Simulation summary

Pb6B10O21 (P-1); G0W0 with spin-orbit coupling; computed band gap 5.10 eV
AgTcO2F4 (P-42_1m); r²SCAN; density 4.31 g/cm³; energy above competing phases -22 meV/atom; cohesive energy 4.03 eV/atom
Li2MgPt (F-43m); r²SCAN; magnetic moment 0.00 μB/atom
LaYO2Te (P4/nmm); r²SCAN; formation energy -3.26 eV/atom
Hf3Ge2 (P4/mbm); r²SCAN; volume 18.7 Å³/atom
CsCuCl2 (I-4m2); r2SCAN+rVV10; density 4.30 g/cm³; energy above competing phases 50 meV/atom; cohesive energy 3.35 eV/atom
Ba3N2 (R-3c); r2SCAN+rVV10; magnetic moment 0.00 μB/atom
ScIrAl5 (P4/mmm); r²SCAN; magnetic moment 0.00 μB/atom